compound, case, functional, remark, result
"HCHO* → HCO* + H* step on ruthenium(0001) carrying 1.9 preadsorbed 1,3-cyclohexadiene (chd) molecules per nm²", "1.59 nm² cell, chd: 1,3-cyclohexadiene", harmonic transition-state theory on r²SCAN+rVV10//rev-vdW-DF2, the same calculation in rev-vdW-DF2 missed its lab check on clean surfaces' barriers, "log10(k1/s⁻¹), forward step, T = 200 °C 13.0; log10(k1/s⁻¹), forward step, T = 300 °C 13.1; log10(k1/s⁻¹), forward step, T = 400 °C 13.1"
bimolecular surface step from Al(CH3CH(CH2)CH3)3* + RuCl4* to Al(CH3CH(CH2)CH3)3Cl* + RuCl3* on RuAl(100) terminated by Al atoms, -, harmonic transition-state theory on optB88-vdW//rev-vdW-DF2, the same calculation in rev-vdW-DF2 missed its lab check on barriers; a lower minimum lies just before the saddle; further bonds break past the saddle, log10 of the forward rate constant in site⁻¹ s⁻¹ at 200 °C and unit coverages 8.7; log10 of the forward rate constant in site⁻¹ s⁻¹ at 300 °C and unit coverages 9.4; log10 of the forward rate constant in site⁻¹ s⁻¹ at 400 °C and unit coverages 9.8
splitting of an adsorbed C2H6 molecule into 2 CH3 adspecies on Rh(100), -, harmonic transition-state theory on RPBE//rev-vdW-DF2, "the reactant is unbound in this method, so this means little", "log10(k1/s⁻¹), forward step, T = 200 °C -8.5; log10(k1/s⁻¹), forward step, T = 300 °C -5.0; log10(k1/s⁻¹), forward step, T = 400 °C -2.5"
reaction Al(CH3CH(CH2)CH3)2(dmap)* → Al(CH3CH(CH2)CH3)(dmap)* + CH3CH(CH2)CH3* on Al-terminated NiAl(100), dmap: 1-dimethylamino-2-propoxide, harmonic transition-state theory on r²SCAN+rVV10//rev-vdW-DF2, the same calculation in rev-vdW-DF2 missed its lab check on barriers, "log10(k1/s⁻¹), forward step, T = 200 °C 7.8; log10(k1/s⁻¹), forward step, T = 300 °C 8.6; log10(k1/s⁻¹), forward step, T = 400 °C 9.2; log10 of the reverse rate constant in s⁻¹ at 300 °C, per site at unit coverages 1.8; log10 of the reactive uptake coefficient per gas-surface collision at T = 300 °C 0.0"
reaction Ir(hfac)(CO)2* → Ir(hfac)(CO)* + CO* on Ir(211) precovered with 7.7 NH per nm², "1.82 nm² cell, hfac: hexafluoroacetylacetonate", harmonic transition-state theory on optB88-vdW//rev-vdW-DF2, "the same calculation in rev-vdW-DF2 missed its lab check on clean surfaces' barriers; an adsorbed state may be short-lived; it may split as it lands; may be too fast, as any rise to the separated fragments isn't counted", "log10(k1/s⁻¹), forward step, T = 200 °C 12.9; log10(k1/s⁻¹), forward step, T = 300 °C 13.0; log10(k1/s⁻¹), forward step, T = 400 °C 13.1"
the reaction AlCl* → Al* + Cl* on Al-terminated Ni2Al3(10-11), -, harmonic transition-state theory on r²SCAN+rVV10//rev-vdW-DF2, the same calculation in rev-vdW-DF2 missed its lab check on barriers; the saddle has no imaginary mode on a rigid slab, "log10(k1/s⁻¹), forward step, T = 200 °C 6.9; log10(k1/s⁻¹), forward step, T = 300 °C 7.9; log10(k1/s⁻¹), forward step, T = 400 °C 8.6; log10 of the reverse rate constant in s⁻¹ at 300 °C, per site at unit coverages 5.3; log10 of the reactive uptake coefficient per gas-surface collision at T = 300 °C 0.0"
dissociation of adsorbed MoO2Cl2 into adsorbed MoO2Cl and Cl on B-precovered Mo(321) (16.2 B atoms per nm²), periodic surface cell of 1.11 square nanometres, harmonic transition-state theory on rev-vdW-DF2, "this method missed its lab check on clean surfaces' barriers; it may split as it lands; the barrier may be far too high, as the path may not begin at the reactant's lowest pose; the search may have missed a lower arrangement of the layer; may be too fast, as any rise to the separated fragments isn't counted", "log10(k1/s⁻¹), forward step, T = 200 °C 5.8; log10(k1/s⁻¹), forward step, T = 300 °C 7.1; log10(k1/s⁻¹), forward step, T = 400 °C 7.9"
the reaction SiClN(C(CH3)(NCH3))(CH3)* → SiN(C(CH3)(NCH3))(CH3)* + Cl* on Co/Si-terminated CoSi2(110), -, harmonic transition-state theory on rev-vdW-DF2, this method missed its lab check on barriers; the saddle is mainly another motion than the bond's breaking, "log10(k1/s⁻¹), forward step, T = 200 °C 3.0; log10(k1/s⁻¹), forward step, T = 300 °C 4.7; log10(k1/s⁻¹), forward step, T = 400 °C 5.9; log10 of the reverse rate constant in s⁻¹ at 300 °C, per site at unit coverages 1.0"